Sc4P3Te [P63/mmc] | AM05 | near-Fermi-level density of states (DOS, window half-width ≈ 0.4 eV) 0.255 states/eV per atom
Au6Ba2In3Tl3 [Pm, #6] | HISS | near-Fermi-level density of states (DOS, window half-width ≈ 0.4 eV) 0.308 states/eV per atom | enthalpy of mixing ΔH_mix from the Pmmn end members BaAu3In3 and BaAu3Tl3 1.856 meV/atom